Calculated properties

PBEsol+DMFT predicts that monoclinic Na₂ScCrO₄ (space group P2/m, No. 10) has a largest lasting magnetic moment of any d shell in the paramagnetic regime of 2.931 μB and a max. d-shell μ_inst of 3.070 μB.
PBEsol+DMFT predicts that a neutral Mn-site vacancy (V_Mn) in rhombohedral Hf₂Mn₃Ge (space group R3̄m, No. 166) (24-atom cell) has a largest lasting magnetic moment of any d shell in the paramagnetic regime of 0.945 μB and a max. d-shell μ_inst of 2.209 μB.
PBEsol+DMFT gives a substitutional Sc impurity at the Ta site (Sc_Ta) in cubic TaFeCo₄ (space group F4̄3m, No. 216) (1 in 4) a largest lasting magnetic moment of any d shell in the paramagnetic regime of 2.521 μB and a max. d-shell μ_inst of 2.749 μB.
PBEsol+DMFT gives tetragonal Sr₂NiH₄ (space group I4/mmm, No. 139) a largest lasting magnetic moment of any d shell in the paramagnetic regime of 0.048 μB and a max. d-shell μ_inst of 0.847 μB.
PBEsol+DMFT gives tetragonal NaLiFe₂P₂ (space group P4mm, No. 99) a largest lasting magnetic moment of any d shell in the paramagnetic regime of 0.201 μB and a max. d-shell μ_inst of 1.701 μB.
PBEsol+DMFT predicts that a substitutional Ga impurity at the Zn site (Ga_Zn) in monoclinic Sr₂MnZnO₂S₂ (space group Cm, No. 8) (1 in 4) has a largest lasting magnetic moment of any d shell in the paramagnetic regime of 4.774 μB and a max. d-shell μ_inst of 4.798 μB.
PBEsol+DMFT gives MgCoO3 (space group R-3) a largest lasting magnetic moment of any d shell in the paramagnetic regime of 0.969 μB and a max. d-shell μ_inst of 1.544 μB.
PBEsol+DMFT predicts that a neutral Ti-site vacancy (V_Ti) (site 2 of 2) in orthorhombic WTi₂IrO₈ (space group Cmm2, No. 35) (24-atom cell) has a largest lasting magnetic moment of any d shell in the paramagnetic regime of 0.019 μB and a max. d-shell μ_inst of 1.182 μB.
PBEsol+DMFT predicts that orthorhombic TiMoAl₄ (space group Imma, No. 74) has a largest lasting magnetic moment of any d shell in the paramagnetic regime of 0.329 μB, a max. d-shell μ_inst of 1.748 μB and a ratio of the quasiparticle effective mass to the band mass of 1.284.
PBEsol+DMFT predicts that Cu substituting for Si in Fe3Si (space group Fm-3m) (12.5% Cu) has a largest lasting magnetic moment of any d shell in the paramagnetic regime of 2.292 μB and a max. d-shell μ_inst of 2.576 μB.
PBEsol+DMFT gives a neutral Fe vacancy in Ba3HfFe2O9 (space group P-3m1) (30-atom cell) a largest lasting magnetic moment of any d shell in the paramagnetic regime of 3.049 μB and a max. d-shell μ_inst of 3.295 μB.
PBEsol+DMFT predicts that a neutral Mo interstitial in MoI3 (space group Pmmn) (32-atom cell) has a largest lasting magnetic moment of any d shell in the paramagnetic regime of 2.577 μB and a max. d-shell μ_inst of 2.884 μB.
PBEsol+DMFT predicts that orthorhombic MgCoCrS₄ (space group Imma, No. 74) has a largest lasting magnetic moment of any d shell in the paramagnetic regime of 3.107 μB and a max. d-shell μ_inst of 3.319 μB.
PBEsol+DMFT predicts that a substitutional P impurity at the As site (P_As) (site 2 of 3) in tetragonal Sr₂MnCu₃As₄ (space group P4̄m2, No. 115) (1 in 16) (remark: not the ground state) has a largest lasting magnetic moment of any d shell in the paramagnetic regime of 3.734 μB and a max. d-shell μ_inst of 3.837 μB.
PBEsol+DMFT predicts that monoclinic Co₂Pt(100) (space group C2/m, No. 12) (3.9 Å film) has a largest lasting magnetic moment of any d shell in the paramagnetic regime of 1.809 μB and a max. d-shell μ_inst of 1.965 μB.
PBEsol+DMFT predicts that YFeC (space group P42/mmc) has a largest lasting magnetic moment of any d shell in the paramagnetic regime of 1.367 μB and a max. d-shell μ_inst of 2.081 μB.
PBEsol+DMFT predicts that monoclinic ScCr₂Te₄(110) (space group C2/m, No. 12) (11.3 Å film) has a largest lasting magnetic moment of any d shell in the paramagnetic regime of 4.208 μB and a max. d-shell μ_inst of 4.307 μB.
PBEsol+DMFT predicts that HfVS4 (space group P-3m1) has a largest lasting magnetic moment of any d shell in the paramagnetic regime of 0.912 μB and a max. d-shell μ_inst of 1.920 μB.
PBEsol+DMFT gives a neutral La-site vacancy (V_La) in tetragonal Sr₂LaMn₂O₇ (space group I4mm, No. 107) (48-atom cell) a largest lasting magnetic moment of any d shell in the paramagnetic regime of 3.080 μB and a max. d-shell μ_inst of 3.288 μB.
PBEsol+DMFT predicts that La4Pd3PtGe4N4 (space group I-42m) has a largest lasting magnetic moment of any d shell in the paramagnetic regime of 0.023 μB, a max. d-shell μ_inst of 0.755 μB and a ratio of the quasiparticle effective mass to the band mass of 1.009.
PBEsol+DMFT predicts that a substitutional Co impurity at the Cr site (Co_Cr) in tetragonal SrCrNiP₂ (space group I4̄m2, No. 119) (1 in 5) has a largest lasting magnetic moment of any d shell in the paramagnetic regime of 0.531 μB and a max. d-shell μ_inst of 2.061 μB.
PBEsol+DMFT gives Mg14MnBi (space group P-6m2) a largest lasting magnetic moment of any d shell in the paramagnetic regime of 3.445 μB and a max. d-shell μ_inst of 3.553 μB.
PBEsol+DMFT gives Bi substituting for Te (next to 1 Ag and 3 Mn) in NaAgMnTe2 (space group P3m1) (1 in 12) (remark: not the ground state) a largest lasting magnetic moment of any d shell in the paramagnetic regime of 4.812 μB and a max. d-shell μ_inst of 4.832 μB.
PBEsol+DMFT gives hexagonal Co₃Ni (space group P6₃/mmc, No. 194) a largest lasting magnetic moment of any d shell in the paramagnetic regime of 0.856 μB and a max. d-shell μ_inst of 1.628 μB.